Calculated properties

Compound & Symmetry & Case & Theory & Remark & Result \\
\hline
Cs3YI6 & P21/c, no. 14 & - & PBE0 & - & net magnetic moment μ 0.00 μB/atom \\
ZnGaPS & R3m, no. 160 & - & the study of doping limits (r2SCAN, against HSE06's band edges) & - & p-type Fermi level limit above Ev 0.11 eV; n-type Fermi-level limit below EC 0.71 eV \\
GaAlSe3 & Cc, no. 9 & - & r2SCAN+rVV10 & - & shear modulus μ 24 GPa; Young's modulus E 60 GPa \\
YAu3(011) surface & Pmmn, no. 59 & - & r²SCAN & - & γ_surf 0.97 J/m² \\
NaSr3CdAsS3 & R3m, no. 160 & neutral missing S atom & r²SCAN & - & change in net spin moment caused by a single vacancy 0.00 μB \\
CuHg2InSe4 & Cm, no. 8 & - & r2SCAN+rVV10 & - & volumetric mass density 7.03 g/cm^3; energy above the convex hull of competing phases 32 meV/atom; cohesion energy 2.75 eV per atom \\
LaPd2Sn(001) surface & Pmma, no. 51 & - & RPBE & - & RPBE adsorption energy of C 3.47 eV; *CH3 adsorption energy ΔE from RPBE 1.00 eV; DFT-RPBE adsorption energy of atomic carbon minus that of CH3 2.47 eV \\
LuInF6(010) surface & P21/m, no. 11 & - & r²SCAN & - & γ_surf 0.44 J/m² \\
Ti3W(PO4)6 & R3 & - & r2SCAN+U+rVV10 & - & volumetric mass density 3.31 g/cm^3; energy above the convex hull of competing phases 7 meV/atom \\
Mo3Ge2Si4(131) surface & Fmmm, no. 69 & - & r²SCAN & - & γ_surf 2.05 J/m² \\
Ca2NiHfO6 & P21/c & (110) surface, no spin & r²SCAN & may be polar & γ_surf 1.80 J/m² \\
PbGe24Si11O72 & P222, no. 16 & - & r²SCAN & - & formation energy -2.08 eV per atom \\
LaTaO4 & P2/c, no. 13 & - & HSE & - & calculated minimum direct band gap 5.83 eV; volumetric mass density 7.72 g/cm^3; energy above the convex hull of competing phases -53 meV/atom \\
Mg2Zr6N9 & C2/m & - & r²SCAN & - & volumetric mass density 5.70 g/cm^3; energy above the convex hull of competing phases 28 meV/atom; cohesion energy 6.45 eV per atom; density of states at the Fermi energy 0.18 per eV per atom \\
Zr3NiSi3 & C2/m & (113) surface, no spin & r²SCAN & - & γ_surf 1.99 J/m² \\
LiCa7Mg16F48(001) surface & P2, no. 3 & - & r²SCAN & - & γ_surf 0.74 J/m² \\
HgZn4BeTe6 & Cm & - & r2SCAN+rVV10 & - & calculated energy gap 1.57 eV \\
Hf3PdSb7 & P21/m, no. 11 & - & r²SCAN & - & compression modulus 96 GPa \\
LaY3N4 & P4/nmm & - & r²SCAN & - & shear modulus μ 90 GPa; Young's modulus E 219 GPa \\
ε-NiIn & - & - & r²SCAN & - & volumetric mass density 8.46 g/cm^3; energy above the convex hull of competing phases -33 meV/atom; cohesion energy 3.75 eV per atom; density of states at the Fermi energy 0.42 per eV per atom \\
LaAlO3(100) surface & I4/mcm, no. 140 & - & r²SCAN & - & ionisation energy 6.42 eV \\
Ti8N7 & Fm-3m & dilute Cu solute & r²SCAN & - & dissolution energy of copper 2.56 eV; Cu dissolution enthalpy under solute-saturated conditions 2.56 eV; volume change per Cu solute atom 0.2 Å^3; change in heat of solution ΔH_sol on going from the elemental reference to saturation 0.00 eV \\
CaZnO2 & R-3m, no. 166 & - & HSEsol & - & calculated energy gap 3.86 eV \\
Ni7Si2 & P-31m, no. 162 & - & r²SCAN & - & volume 10.4 Å^3/atom \\
Cs11NaMg2Ge16 & P21 & - & r²SCAN & - & calculated energy gap 1.74 eV \\
Ir2FeAl & Fm-3m, no. 225 & neutral missing Fe atom & r²SCAN & - & change in net spin moment caused by a single vacancy -3.46 μB \\
Ga4As2O9 & Pmna, no. 53 & - & r²SCAN & - & volume 12.1 Å^3/atom \\
La3Y3IrGa2(10-10) surface & P-62m, no. 189 & - & GGA-PBEsol & - & γ_surf 1.05 J/m² \\
TaZnGa2(110) surface & Cmmm, no. 65 & - & GGA-PBEsol & - & γ_surf 1.39 J/m² \\
Zr5N6F2 & R-3m, no. 166 & - & r2SCAN+rVV10 & - & shear modulus μ 73 GPa; Young's modulus E 196 GPa \\
Mn7Si2B6(001) surface & Pmmn, no. 59 & - & r²SCAN & - & γ_surf 1.93 J/m² \\
NiGa2Se4 & P-3m1, no. 164 & - & HSE & - & calculated minimum direct band gap 1.69 eV \\